Hf2PtBe3 (P63/mmc) was studied in PBEsol, where its modulus of elasticity in shear equals 106 GPa and its tensile modulus equals 259 GPa.
anatase titanium dioxide was studied in r2SCAN, where its modulus of elasticity in shear equals 62 GPa and its tensile modulus equals 168 GPa. Experiment gives TiO2 (phase not stated) a shear modulus of 113.54 GPa (single crystal, 298 K). Experiment gives TiO2 (rutile, P42/mnm) a Young's modulus of 290 GPa.